Calculated properties

Calculations on a neutral copper-site vacancy (VCu) in NiCu intermetallic (R-3m) (36-atom cell, Ni-rich) with DFT (PBEsol) yield a defect formation enthalpy ΔHf of 1.40 eV.